Formula, System, Functional, Remark, ⁷¹Ga NMR quadrupolar coupling parameter C_Q [MHz], Asymmetry parameter η of the electric field gradient tensor
"InGaZnO4 (amorphous, low density, 5.53 g/cm³)", "Ga atom (bonded to 4 O at 1.80 to 1.93 Å), defect-free, melt-quenched sample 4", r²SCAN, such values missed their lab check; a learned potential made the glass, 17.6, 0.51